Task: estimate the r2SCAN+U result for monoclinic double perovskite CrSr2SbO6 (C2/m).
Answer: shortest Sb–O distance 1.97 Å, shortest Cr–O distance 2.00 Å and shortest Sr–O distance 2.53 Å